| formula | system | theory | remark | ¹⁷O quadrupolar coupling constant C_Q [MHz] | quadrupole asymmetry parameter η |
|---|---|---|---|---|---|
| InGaZnO₄ quenched into the amorphous state at 3 K ps⁻¹ | O atom (neighbours Ga at 1.79 Å (which has 3 O), In at 2.11 Å (5 O), In at 2.29 Å (5 O); 2.33 Å from the defect) at an O vacancy holding one H (charge +1; as H on metal; the missing O was bonded to 2 In, 1 Ga and 1 Zn; nearest metals Ga at 1.6 Å, Zn at 2.0 Å, In at 2.2 Å, In at 2.6 Å and Zn at 3.3 Å) | HSE06 on r²SCAN geometries | such values missed their lab check; a learned potential made the glass; the sign means little, as η is near 1 | -4.33 | 0.95 |